We ran DFT-PBEsol on YCrGe3 in P6_3/mmc, #194 (ferromagnetic order) and found that its DOS near EF (about ±0.2 eV) is 0.360 states/eV per atom, its electron spin polarization in an energy window around EF is -46.45 % and its highest spin moment of any atom is 1.394 Bohr magnetons.

When Zr2CSn MAX phase (under biaxial strain of +1.5% in the (0001) plane, other dimensions fixed) is calculated with DFT-PBEsol, the DOS near EF (about ±0.2 eV) is 0.394 states/eV per atom, the E_strain is 7.222 meV atom⁻¹ and the direction-averaged in-plane stress σip (positive for tension) is 4.476 GPa.

We ran DFT-PBEsol on a sheet of LuLaTe6 (remark: doubtful) and found that its DOS near EF (about ±0.2 eV) is 0.264 states/eV per atom.

We ran DFT-PBEsol on AlSi2O6 in C222, #21 (biaxially strained by -2% in the (001) plane) and found that its DOS near EF (about ±0.2 eV) is 0.683 states/eV per atom, its E_strain is 3.368 meV atom⁻¹ and its direction-averaged in-plane stress σip (positive for tension) is -1.563 GPa.

When gold dioxide in Fm-3m, #225 is calculated with DFT-r2SCAN, the DOS near EF (about ±0.2 eV) is 0.801 states/eV per atom and the average Fermi velocity is 3.365 10⁵ m/s.

We ran DFT-r2SCAN on SrAgMnAs2 in I-4m2, #119 and found that its DOS near EF (about ±0.2 eV) is 0.257 states/eV per atom, its electron spin polarization in an energy window around EF is 73.73 % and its highest spin moment of any atom is 4.064 Bohr magnetons.

We ran r2SCAN+D3(BJ) on ordered Rb0.5Li0.5CuBr3 in I-4m2, #119 (under 1.5 GPa) and found that its DOS near EF (about ±0.2 eV) is 0.203 states/eV per atom.

We ran DFT-PBE on TiVC2 in P4/mmm, #123 (at the lattice parameters of TiNbC2) and found that its DOS near EF (about ±0.2 eV) is 0.519 states/eV per atom, its average Fermi velocity is 3.710 10⁵ m/s, its free-carrier plasma energy averaged over all directions is 4.468 eV, its ωp (basal plane) is 4.164 eV, its c-axis Drude plasma frequency is 5.021 eV and its orientationally averaged ρλ figure of merit is 10.21 10⁻¹⁶ Ω m².

When HfTaN2 in P4/mmm, #123 is calculated with DFT-r2SCAN, the DOS near EF (about ±0.2 eV) is 0.382 states/eV per atom and the average Fermi velocity is 9.424 10⁵ m/s.

When Mg3ZnSe4 in Pm-3m is calculated with DFT-PBE (remark: doubtful), the DOS near EF (about ±0.2 eV) is 0.053 states/eV per atom.

We ran PW91 on Co3Ni2Ag in P-3m1, #164 and found that its DOS near EF (about ±0.2 eV) is 1.183 states/eV per atom, its electron spin polarization in an energy window around EF is -71.24 % and its highest spin moment of any atom is 1.778 Bohr magnetons.

We ran DFT-r2SCAN on an ultrathin sheet of yttrium monochloride and found that its DOS near EF (about ±0.2 eV) is 1.620 states/eV per atom.